Crystal; System; Functional; Calculated smallest direct gap [eV]
Al2SeS; freestanding sheet, both in-plane lattice constants changed by +0.75%; DFT-HSE06; 3.499